Calculated properties

V4AlSe8 (space group F-43m)
functional: SevenNet-0 (machine-learned potential)
bulk modulus: 54 GPa